LaCo2GeSi (space group I4mm); HSE06 (remark: doubtful: it includes the strain energy of another functional's geometry); formation energy: -0.50 eV atom⁻¹
K2Ag2ThS4 (space group C2/m); r²SCAN; formation energy: -1.39 eV atom⁻¹
BaSn2 (space group Pnma); r²SCAN; formation energy: -0.65 eV atom⁻¹
HfNbP (space group P-62m); r²SCAN; formation energy: -1.00 eV atom⁻¹
Pd2AuSn2 (space group P-3m1); HSE06; formation energy: -0.49 eV atom⁻¹
Sc3Se2S2 (space group C2/m); SevenNet-l3i5 (machine-learned potential); formation energy: -1.85 eV atom⁻¹
Sn2AsPS6 (space group R3); mBEEF (remark: doubtful: it includes the strain energy of another functional's geometry); formation energy: -0.23 eV atom⁻¹
ScTaAg (space group P4/nmm); SCAN; formation energy: -0.14 eV atom⁻¹
4H-SnS2 (space group P63mc); r²SCAN+rVV10 (remark: doubtful: it includes the strain energy of another functional's geometry); formation energy: -0.58 eV atom⁻¹; vs experiment: SnS2 (P-3m1): formation enthalpy = -154 kJ/mol (298 K)
WSn2S2Se4 (space group P3m1); rev-vdW-DF2 (remark: doubtful: it includes the strain energy of another functional's geometry); formation energy: -0.31 eV atom⁻¹
BaHgO2 (space group P6_3/mmc); HSE06; formation energy: -1.66 eV atom⁻¹
Cs2Rb2K3NaS4 (space group Fmm2); r²SCAN+D3(BJ)-ATM (remark: doubtful: it includes the strain energy of another functional's geometry); formation energy: -1.30 eV atom⁻¹
W2Ru3Ir3 (space group Amm2); SCAN+rVV10; formation energy: -0.34 eV atom⁻¹
Mg3HfTi2N6 (space group C2/m); mBEEF; formation energy: -1.54 eV atom⁻¹
MgZnGe (space group F-43m); PET-OMAD-S (machine-learned potential); formation energy: -0.08 eV atom⁻¹
WReSSe3 (space group Pmn2_1); r²SCAN+rVV10; formation energy: -0.47 eV atom⁻¹